First-principles data

Crystal, Symmetry, Theory, Result
La4SiBiSe2, P2/m, r2SCAN+rVV10, states at the Fermi level per eV per atom of its element (La 5d) 0.44; states at the Fermi level per eV per atom of its element (La 4f) 0.067; states at the Fermi level per eV per atom of its element (Si 3p) 0.12; states at the Fermi level per eV per atom of its element (Bi 6s) 0.001; states at the Fermi level per eV per atom of its element (Bi 6p) 0.085; states at the Fermi level per eV per atom of its element (Se 4p) 0.047
Y2Rh5SnSi2, P4/mbm, DFT-r2SCAN, states at the Fermi level per eV per atom of its element (Y 4d) 0.40; states at the Fermi level per eV per atom of its element (Rh 4d) 0.41; states at the Fermi level per eV per atom of its element (Sn 5s) 0.066; states at the Fermi level per eV per atom of its element (Sn 5p) 0.31; states at the Fermi level per eV per atom of its element (Si 3p) 0.15